Crystal & Case & Theory & Remark & Soft TO mode frequency for E ∥ a [1/cm] & Frequency of the b-polarised soft phonon [1/cm] & Soft-mode wavenumber along c [1/cm] & Soft-mode share of the a-axis lattice permittivity & Soft-mode fraction of the ionic dielectric tensor component ε$_{ion}$,bb & Δε$_{soft}$/ε$_{ion}$ along c \\
\hline
rutile TiO$_{2}$ with 2 Sc_Ti and 1 V_O per 8-f.u. cell & most stable configuration found, (101)-oriented film pseudomorphic on MoO$_{2}$, P1 symmetry, axes of the ideal rutile cell & DFT-PBEsol & the same calculation in r2SCAN+rVV10 missed its lab check; r2SCAN+rVV10 missed a lab check of how strain shifts anatase's soft mode; undoped rutile TiO2 comes out much too soft & 192 & 204 & 251 & 0.24 & 0.49 & 0.21 \\
superlattice built from repeated rutile TiO$_{2}$/HfO$_{2}$ (100) bilayers & 2/2 cation-layer stacking, stress-free Pc structure, axes of the ideal rutile cell & DFT-PBEsol & the same calculation in r2SCAN+rVV10 missed its lab check; the cell is polar, so this may be a frozen ferroelectric's response; undoped rutile TiO2 comes out much too soft & 177 & 180 & 160 & 0.21 & 0.38 & 0.12 \\
Zr-substituted anatase TiO$_{2}$ (1 Zr on Ti sites per 8 formula units) & film orientation: (101), biaxial strain: 0%, space group: P-42m, axes: ideal anatase cell & r2SCAN+rVV10 & this method missed its lab check; r2SCAN+rVV10 missed a lab check of how strain shifts anatase's soft mode & 99 & 99 & 306 & 0.32 & 0.32 & 0.45 \\
perovskite-type SrTiO$_{3}$ in which zirconium replaces 1 of the titanium atoms in 4 formula units & (111) film, -2% epitaxial strain, P1 phase, pseudocubic setting a ≤ b ≤ c & DFT-PBEsol & the same calculation in r2SCAN+rVV10 missed its lab check; for one orientation of the dopants; the cell is polar, so this may be a frozen ferroelectric's response; r2SCAN+rVV10 missed a lab check of how strain shifts anatase's soft mode; omits the quantum motion that keeps real SrTiO3 non-polar & 53 & 53 & 214 & 0.17 & 0.87 & 0.22 \\
rutile TiO$_{2}$ with 1 Mg_Ti and 1 V_O per 8-f.u. cell & (110) film, biaxial strain ε = -2%, minimum-energy configuration among those sampled, Cm space group, ideal rutile coordinates with a ≤ b & DFT (LDA) & the same calculation in r2SCAN+rVV10 missed its lab check; for one orientation of the dopants; the cell is polar, so this may be a frozen ferroelectric's response; r2SCAN+rVV10 missed a lab check of how strain shifts anatase's soft mode; undoped rutile TiO2 comes out much too soft & 98 & 98 & 162 & 0.38 & 0.38 & 0.10 \\
a (100) superlattice of rutile TiO2 and GeO2 & 2 and 1 cation planes in turn, stress-free, space group Pnnm, the ideal rutile cell's axes & r2SCAN+rVV10 & this method missed its lab check; undoped rutile TiO2 comes out much too soft & 155 & 171 & 121 & 0.11 & 0.15 & 0.70 \\
perovskite-type SrTiO$_{3}$ in which hafnium replaces 1 of the titanium atoms in 4 formula units & (110) epilayer on SrRuO$_{3}$ with no strain relaxation, space group P1, pseudocubic axes chosen so that a ≤ b & DFT (LDA) & the same calculation in r2SCAN+rVV10 missed its lab check; for one orientation of the dopants; the cell is polar, so this may be a frozen ferroelectric's response; r2SCAN+rVV10 missed a lab check of how strain shifts anatase's soft mode; omits the quantum motion that keeps real SrTiO3 non-polar & 70 & 42 & 79 & 0.22 & 0.30 & 0.35 \\
oxygen-deficient Pb-doped rutile TiO$_{2}$ (2 Ti-site Pb and 2 O vacancies in 8 f.u.) & most stable of the configurations tested, unstressed, monoclinic Cm, axes as in ideal rutile with a ≤ b & DFT-PBEsol & the same calculation in r2SCAN+rVV10 missed its lab check; the rutile cell is probably only metastable; the rutile cell is partly reconstructed; the cell is polar, so this may be a frozen ferroelectric's response; undoped rutile TiO2 comes out much too soft & 128 & 128 & 47 & 0.20 & 0.20 & 0.40 \\
anatase TiO$_{2}$ co-doped with 4 Ga and 4 Ta on Ti sites per 8 formula units & lowest-energy arrangement identified, zero stress, space group P2/c, ideal anatase cell setting with a ≤ b & DFT (LDA) & the same calculation in r2SCAN+rVV10 missed its lab check & 269 & 269 & 292 & 0.28 & 0.28 & 0.15 \\
perovskite (SrHfO$_{3}$)_8 cell with 1 H inserted interstitially and Ga occupying 1 of the Hf positions & most favorable arrangement found, cell and ions relaxed, space group P1, referred to pseudo-cubic axes a ≤ b ≤ c & DFT-PBEsol & the same calculation in r2SCAN+rVV10 missed its lab check & 208 & 196 & 183 & 0.10 & 0.09 & 0.13 \\
anatase TiO2 with 2 Al for Ti and 2 F for O in 8 formula units & lowest arrangement found, stress-free, space group P2221, the ideal anatase cell's axes a ≤ b & DFT (LDA) & the same calculation in r2SCAN+rVV10 missed its lab check & 239 & 239 & 301 & 0.13 & 0.13 & 0.22 \\
perovskite polymorph of BaSnO$_{3}$ & (111) film, -2% epitaxial strain, R-3m structure, pseudocubic cell with a ≤ b ≤ c & r2SCAN+rVV10 & this method missed its lab check; r2SCAN+rVV10 missed a lab check of how strain shifts anatase's soft mode & 129 & 129 & 129 & 0.14 & 0.14 & 0.14 \\